Computed values

PBEsol predicts that Cd4Se3Te (Pm-3m, No. 221) has a theoretical E_g of 0.00 eV.
r²SCAN+D3(BJ) gives CSe2TaV (P3m1, No. 156) (+1.5% biaxial strain in the (11-20) plane) a theoretical E_g of 0.00 eV.